Calculated properties

scalar-relativistic PBE0 run on isolated neutral P–Rh diatomic system, head-on impact, CM-frame energies, lowest electronic state obtained (remark: not checked against measurements) finished: turning-point distance for a collision energy of 1000 eV = 0.538 Å, turning-point distance for a collision energy of 3000 eV = 0.3668 Å